Computed values

r2SCAN+rVV10 run on 1L-MoSSe (Se side down) on a RuAl(110) electrode finished: unrelaxed work of separation W_sep = 1.247 J m-2, interface distance d = 2.511 Å, work function Φ of the contact = 4.834 eV, vacuum level (VL) shift due to the added sheet = 0.396 eV
r2SCAN+rVV10 run on 1L-arsenene on a Cu3Au(111) electrode finished: unrelaxed work of separation W_sep = 1.119 J m-2, interface distance d = 2.335 Å, work function Φ of the contact = 4.917 eV, vacuum level (VL) shift due to the added sheet = -0.561 eV